Simulation summary

According to DFT-r2SCAN, Pb7Se6Te [C2/m, #12] has an average nearest-neighbor distance at the 6-coordinate Pb site of 3.116 Å. According to DFT-r2SCAN, BiSbO4 [Cmmm, #65] has a unit-cell parameter a of 7.138 Å, a b of 7.343 Å, a cell parameter along the c axis of 3.267 Å, a theoretical density of 7.655 g/cm³ and an average nearest-neighbour interatomic distance of 2.046 Å.